Computed values

* ZrTiO₄ (zirconium titanate) (space group Cm): SevenNet-l3i5 (machine-learned potential) V/N 13.8 Å3/atom
* Y10CdAg (space group I4/mmm): DFT-LDA V/N 27.4 Å3/atom
* Cd4HgS5 (space group Imm2): PET-MAD-S 1.6 (machine-learned potential) V/N 25.5 Å3/atom
* TiCoAl (space group Cmcm): EAM (force field) (remark: doubtful: it relaxed to a cell whose proportions differ from the given one's by over 8%) V/N 15.1 Å3/atom
* hafnium tantalum titanium selenide HfTaTi₂Se₈ (space group C2/m): rev-vdW-DF2 V/N 22.4 Å3/atom
* barium copper silver oxide Ba₂CuAg₃O₄ (space group C2/m): PBEsol+D3(BJ) V/N 16.9 Å3/atom
* tantalum tungsten carbide Ta₃W₂C₅ (space group Immm): MACE-MPA-0 (machine-learned potential) V/N 10.9 Å3/atom
* intermetallic La₂Ir₂ZnPd (space group C2/m): HSE06 hybrid DFT V/N 19.3 Å3/atom
* BC₃Ru₂ (space group Fmm2): DFT (PBEsol) V/N 8.7 Å3/atom
* Ca₆HfS₂Se₆ (space group I4/mmm): PET-OMAD-S (machine-learned potential) V/N 25.6 Å3/atom
* CHf₂Sb (space group R3̄m): r2SCAN meta-GGA V/N 17.6 Å3/atom
* Ta7Ni6 (space group R-3m): EAM (force field) V/N 14.2 Å3/atom